{"compound": "Ge-doped GaP (F-43m, 7.7×10²⁰ cm⁻³, 3.12% of P sites substituted)", "system": "periodically doped with neutral impurities, r2SCAN cell parameters from before doping", "method": "DFT-r2SCAN", "remark": "not checked against measurements", "mean lattice strain Δa/a on cell relaxation [%]": 0.142, "relative change in lattice parameter per unit dopant concentration [Å3]": 1.84, "calculated strain-only band gap change ΔEg on doping [eV]": 0.007}